At the DFT (r2SCAN) level, Co3Ge (space group Pm-3m) shows an ω_p of 6.00 eV, a Fermi-surface rms average of v_F of 4.75 ×10⁵ m/s, a ρ·λ of 8.29 ×10⁻¹⁶ Ω m² and a current spin polarization of 68 %.

At the DFT (r2SCAN) level, Ca3La2Pd2 (space group C2/m) shows an ω_p of 2.55 eV, a Fermi-surface rms average of v_F of 2.78 ×10⁵ m/s, a ρ·λ of 22.8 ×10⁻¹⁶ Ω m², a smallest intraband plasma frequency of 2.36 eV, a largest principal plasma frequency of 2.71 eV and a ρ_0λ along the best axis of 21.1 ×10⁻¹⁶ Ω m².